Formula; Space group; System; Functional; Remark; Minimum principal value of the onsite force-constant tensor Φ_ii of the scandium atom [eV/Å²]; Intermediate principal value of the onsite force-constant tensor Φ_ii of the scandium atom [eV/Å²]; on-site IFC of Sc (stiffest axis) [eV/Å²]
ZnInGaO4; R3m; Sc on Ga's site, ordered model, neutral; r²SCAN; -; 17.6; 22.1; 22.1
zincblende silicon carbide; -; Sc-on-C substitution, net charge +3, off-centre Sc in the optimised geometry, akin to an interstitial with an adjacent vacancy; HSE; "from a small supercell, whose images affect the defect strongly; rough, as an atom is too loosely held to be harmonic"; 7.5; 14.6; 31.5